Computed values

With DFT-PBEsol, we obtain for intermetallic Hf8Sn (space group I4/mmm) a density of states within about 0.2 eV of the Fermi energy of 1.007 states/eV per atom, a VRH shear modulus G of 49.73 GPa, a Young's modulus (Voigt–Reuss–Hill average) of 129.8 GPa, an elastic stiffness coefficient c11 of 185.0 GPa, an elastic stiffness coefficient c12 of 58.00 GPa and an elastic stiffness coefficient c13 of 90.52 GPa.

With DFT-PBEsol, we obtain for the (010) surface plane of hafnium niobium titanium carbide (HfNbTi2C4) (space group Cm) (7.8-Å-thick slab) a density of states within about 0.2 eV of the Fermi energy of 0.324 states/eV per atom.

Calculations on In3Al5PAs7 (space group Pm) with DFT-PBEsol yield a calculated largest gap near E_F of 0.998 eV and a calculated energy of the lowest unoccupied state relative to the highest occupied state of 0.998 eV.

With DFT-r2SCAN, we obtain for ordered Pd4Te0.5S0.5 (space group P-4) a V/N of 16.0 Å3/atom.

With DFT-HSE06, we obtain for a Mg substitutional on Zn (Mg_{Zn}) in barium zinc phosphide (BaZn3P3) (space group Pm-3n) (1 of 12 replaced) a density of states within about 0.4 eV of the Fermi energy of 0.161 states/eV per atom.

Calculations on Sn2Ge13Si (space group Cm) with SOGGA yield a density of states within about 0.4 eV of the Fermi energy of 0.068 states/eV per atom.

With r²SCAN+rVV10+SOC, we obtain for Pb2CdSeTe2 (space group P3m1) (remark: doubtful) an electron band mass of 0.18 m_e.

Calculations on an atomically thin sheet of hafnium telluride (HfTe2) (space group R-3m) (3L) with HSE06+D3(BJ) yield a WF of 4.80 eV.